O atom at the Σ3 twist boundary on the (110) plane of bcc Mo, one solute per 0.84 nm² of boundary area; r2SCAN (remark: not checked against measurements); surface segregation energy from an interstitial site in bulk Mo, solute at its most stable site on either fracture surface (negative if bound): -4.10 eV